Simulation summary

## the reaction Al(acac)(CH3)* → Al(acac)* + CH3* on Al-terminated θ-CuAl2(001) precovered with 10.9 O per nm², 1.46 nm² cell, acac: acetylacetonate
RPBE//rev-vdW-DF2 results
remark: the surface itself rearranges; the layer rearranges into a lower form than its reference; an adsorbed state may be short-lived; the layer has a lower arrangement that the search missed; the barrier may be too high, as the path starts above the reactants' lowest state; counts from the reactant's rearranged layer; the top may be too high, as its layer is in a higher form than the reactant's; may include a further rebuilding of the surface; the path may rise further; only an estimate, as no saddle converged
reverse reaction barrier with respect to separately adsorbed products: 3.52 eV

## hydrogen-occupied oxygen vacancy (one H) in a-In-Ga-Zn-O, metal atomic ratio In:Ga:Zn = 3:2:1, charge state -1, H bonded to two Zn atoms (1.71 and 1.76 Å), closest O 2.55 Å away from H
r2SCAN results
remark: a learned potential made the glass; this method's wavenumbers just missed their lab check
highest harmonic wavenumber of H: 1463 cm^-1
Bader atomic charge of H: -0.47 e

## the aqueous half-reaction [Ni(H2O)6]³⁺ + e⁻ ⇌ [Ni(H2O)6]²⁺
PBE0-D3(BJ)/SMD//B3LYP-D4 with no outer waters and a literature proton hydration energy results
remark: the same calculation in ωB97M-V/SMD missed its lab check; the method's mean absolute error on like measurements is 0.38 V
standard potential E° vs. SHE: 3.73 V

## B-substituted wurtzite AlN (8.33% cation-site substitution), (0001)-oriented film at -1% biaxial strain, single Al44B4N48 special quasirandom structure
r2SCAN+rVV10 results
remark: not checked against measurements
static relative permittivity ε_r normal to c at constant strain: 7.95
low-frequency dielectric constant for E ∥ c, clamped cell: 9.49